| formula | space group | method | electron eff. mass (ab plane) [mₑ] | electron effective mass along c [mₑ] |
|---|---|---|---|---|
| rhombohedral HgBa$_{2}$O$_{3}$ | R-3m, No. 166 | DFT-r2SCAN | 0.95 | 5.6 |